Simulation summary

rev-vdW-DF2//r2SCAN+rVV10 gives the reaction O-H* + RuCpEt(CO)2 → O-RuEt(CO)2* + CpH (RuCpEt(CO)2 = dicarbonyl(cyclopentadienyl)(ethyl)ruthenium) on methylated amorphous SiO2 with 2.8 Si-CH3/nm² and 1.4 OH/nm² (model of SiOCH) (surface cell area 1.45 nm²) (remark: r2SCAN+rVV10 missed its lab check on barriers; one patch of a glass that a learned potential made; the slab may have a lower form) a reaction barrier from the adsorbed state of 1.29 eV and a ΔETS (vs. separated reactants) of 0.60 eV.
r2SCAN+rVV10 predicts that the etch step (*Si)3Si• + FNO(g) → (*Si)3SiF + NO(g) (the dangling bond taking F from FNO) on slab of Si(111) whose top-layer atoms are each capped with one H (cell area 1.15 nm²) (remark: this method missed its lab check on barriers; no saddle was found; semilocal DFT tends to lower or remove radicals' barriers) has an activation barrier with respect to the path's initial configuration of 0.00 eV.
optB88-vdW//r2SCAN+rVV10 gives the reaction Mo(CO)6 → Mo(CO)5* + CO on β-Si3N4(0001) with 6.0 OH and 6.0 NH per nm² (1.50 nm² cell) (remark: r2SCAN+rVV10 missed its lab check on barriers; the slab has a lower form) a reaction barrier from the adsorbed state of 1.44 eV and a ΔETS (vs. separated reactants) of 0.75 eV.
HSE06-D3(BJ)//r2SCAN+rVV10 gives the etch step Cl2(g) → Cl (on a further Si) + Cl (on a further Si), with the surface's Ge-Si and Ge-Si parted (the first reaction of Cl2 near the Ge-Ge back bond of (*Ge)2(*SiH)GeH) on Si0.5Ge0.5(100)-(2×1), with one H on each dimer atom (1.22 nm² supercell) (remark: r2SCAN+rVV10 missed its lab check on barriers; a lower path may exist; another bond may react more easily; one random arrangement of the alloy; the path was followed in a higher electronic state) an energy barrier from the adsorbed state of 0.56 eV, an apparent activation barrier relative to the separated reactants of 0.26 eV, a reverse barrier height referenced to an intermediate of 2.12 eV and an overall activation barrier (maximum energy increase from any state to a subsequent one) of 0.61 eV.